Computed values

HSE06 run on Bi2IrO6 (space group P42/mnm) finished: theoretical electronic band gap = 0.0 eV